Calculated properties

With LDA, we obtain for Ba₂SrW₂O₉ (space group R3̄m) (remark: doubtful: the cell and its end members may not have kept one structure) an energy of mixing from Ba3W2O9 and Sr3W2O9 in the R-3m structure of -4.054 meV/atom.